Computed values

DFT (r2SCAN) gives the (001) surface plane of YRu₂Ge₂ (yttrium ruthenium germanide) in I4/mmm a surface energy σ of 1.28 J m-2.
DFT (r2SCAN) predicts that Lu₂CuCoO₆ (lutetium copper cobalt oxide) in P2₁/c has an incompressibility of 208 GPa.
Experiment gives ILuS (hexagonal) a density of 5.7 g/cm³ (X-ray density). DFT (PBE) gives ILuS in P4₂/mmc a ρ of 5.76 g/cm^3, an energy relative to competing phases of 39 meV/atom and a cohesive energy per atom of 4.57 eV/atom.
r2SCAN+rVV10 gives NbXeBr5 in P-1 a volume of 34.6 A^3/atom.
DFT (r2SCAN) predicts that Ba5IrCdPb in Fmmm has a formation energy per atom of -0.41 eV/atom.
r2SCAN+rVV10 predicts that BaZrTe₃ (barium zirconium telluride) in Pnma has a ρ of 6.06 g/cm^3, an energy relative to competing phases of -2 meV/atom and a cohesive energy per atom of 4.63 eV/atom.
DFT (PBE) gives Ti₃Fe₂Al₃ intermetallic in P4/mmm an energy relative to competing phases of 23 meV/atom.
r2SCAN+U predicts that K₈Ni₂Mo₃O₁₆ (potassium nickel molybdenum oxide) in P1 has a computed band-gap energy of 2.11 eV.
DFT (r2SCAN) gives Ca₂HIO₆ in P1 a magnetization M of 0.00 μB/atom.
r2SCAN+U predicts that CuMnF₆ (copper manganese fluoride) in P1̄ (remark: the magnetic order is undecided) has a magnetization M of 0.00 μB/atom.
DFT (r2SCAN) predicts that FeCoSi in P-3m1 has a magnetization M of 1.00 μB/atom.
r2SCAN+rVV10 predicts that Tl4TeO5 in P41 has a magnetization M of 0.00 μB/atom.
DFT (r2SCAN) predicts that Ba₃SnN (barium tin nitride) in P4/mmm has a volume of 34.0 A^3/atom.
hybrid DFT (HSE06) predicts that CuHf₂N₃ (copper hafnium nitride) in R3̄m has a computed minimum vertical gap between the valence and conduction bands of 2.65 eV.
hybrid DFT (HSE06) gives CuBeInS₃ (copper beryllium indium sulfide) in P2₁ a computed minimum vertical gap between the valence and conduction bands of 2.16 eV.
DFT (r2SCAN) gives GeHf₂O₈Zr in I4̄2m a magnetization M of 0.00 μB/atom.
DFT (r2SCAN) gives Sc2ZnGa in Fm-3m a magnetization M of 0.00 μB/atom.
DFT (r2SCAN) predicts that NaCl-type gadolinium bismuthide has a modulus of rigidity of 35 GPa and a modulus of elasticity in tension of 86 GPa.
Experiment gives MnSeO4 (Cmcm) an ordered moment of 4.76 μB (α, NiSO4 type, for Mn, 5 K, neutron diffraction). r2SCAN+U predicts that manganese selenate (MnSeO₄) in Cmcm has a maximum on-site magnetic moment of 4.22 μ_B, a volume magnetization μ_0M of 0.00 T and an energy change from FM to the most stable non-FM ordering of -11 meV per magnetic atom.
DFT (r2SCAN) predicts that PdCuBe2 in Fm-3m has a formation energy per atom of -0.32 eV/atom.
PBEsol+DMFT at 600 K, paramagnetic gives Cl₂HTi in C2/m (double counting: following, kelvin: 600) a DMFT band gap in the paramagnetic phase of 0.0 eV, a largest long-time local moment (z component, paramagnetic DMFT) of 1.0 μ_B and a largest single-axis instantaneous local moment from dynamical mean-field theory of 1.49 μ_B.
DFT (r2SCAN) predicts that Cs5Nb2Sn10 in Amm2 has a formation energy per atom of -0.22 eV/atom.
DFT (r2SCAN) gives LiBaInAs₂ (lithium barium indium arsenide) in I4̄m2 a ρ of 5.38 g/cm^3 and a cohesive energy per atom of 3.32 eV/atom.
r2SCAN+U predicts that As₇Mn₆O₂₄Rb in P2₁/m has a maximum on-site magnetic moment of 4.25 μ_B, a volume magnetization μ_0M of 0.00 T and an energy change from FM to the most stable non-FM ordering of -5 meV per magnetic atom.
PET-MAD, harmonic (on a structure that the potential relaxed and DFT didn't) gives Ba₂BiF (barium bismuth fluoride) in P4/nmm a frequency of the softest zone-centre optic mode with a machine-learning interatomic potential (negative when imaginary) of 41 cm^-1, a highest zone-centre mode wavenumber from an ML force field neglecting LO/TO splitting of 259 cm^-1, a lowest phonon frequency at cell-doubling wavevectors from a machine-learning potential (negative if imaginary) of 21 cm^-1, a frequency of the most unstable phonon mode with a machine-learned interatomic potential (negative, or 0 if all modes are stable) of 0 cm^-1, a highest phonon frequency from a machine-learned interatomic potential of 281 cm^-1 and an average vibrational frequency calculated with a machine-learned force field of 109 cm^-1.
hybrid DFT (HSE06) gives Cl₂KLiO₈ in P3̄ a magnetization M of 0.00 μB/atom.
r2SCAN+rVV10 gives sulvanite copper niobium selenide a ρ of 5.63 g/cm^3, an energy relative to competing phases of -72 meV/atom and a cohesive energy per atom of 4.32 eV/atom.
DFT (r2SCAN) gives CNNbV in R3m an incompressibility of 300 GPa.
r2SCAN+U gives molybdenum pentoxide (Mo₂O₅) in C2/c a maximum on-site magnetic moment of 1.52 μ_B, a volume magnetization μ_0M of 0.00 T and an energy change from FM to the most stable non-FM ordering of -4 meV per magnetic atom.
r2SCAN+rVV10 predicts that YHgBr₃ (yttrium mercury bromide) in P3̄ has a formation energy per atom of -1.65 eV/atom.
r2SCAN+rVV10 gives MnNi6BeTe in Amm2 a formation energy per atom of -0.18 eV/atom.
the RPA on formation and cohesion (on PBEsol's orbitals) predicts that LaNiSi2 in Cmcm has a formation energy E_f at the RPA level of -0.79 eV/atom.